Simulation summary

We ran r2SCAN on tetragonal NiCu3(100) (I4/mmm, no. 139) (7.1 Å thick) and found that its surface formation energy is 1.98 J m-2.

We ran r2SCAN+rVV10 on monoclinic Nb2O2F3(001) (C2/c, no. 15) (13.4 Å thick) and found that its work function Φ is 4.08 eV.